{"formula": "gaseous Zr(NMe2)3(SMe)⁺", "case": "doublet, cation of: tris(dimethylamido)(methanethiolato)zirconium", "xc": "ωB97X-D3(BJ)", "length of the shortest bond between central Zr and ligand N [angstrom]": 1.990, "center-to-ligand d_max(Zr–N) [angstrom]": 2.265, "Zr–S interatomic distance [angstrom]": 2.402, "minimum N-Zr-N angle [deg]": 102, "largest N–Zr–N bond angle [deg]": 113, "smallest N–Zr–S bond angle [deg]": 102}